Simulation summary

At the optB88-vdW//rev-vdW-DF2 level, the reaction (CH3)2NNH2* → N(CH3)2* + NH2* on Mo(110) precovered with 8.0 Cl per nm² (1.12 nm² cell) (remark: the same calculation in rev-vdW-DF2 missed its lab check on clean surfaces' barriers; the barrier may be too high, as the path starts above the reactants' lowest state; the layer rearranges into a higher form than its reference, and a lower one may exist) shows an energy of the transition state relative to the gas-phase reactant of 0.32 eV and an energy of the transition state less that on the clean surface, both relative to the gas of 1.83 eV.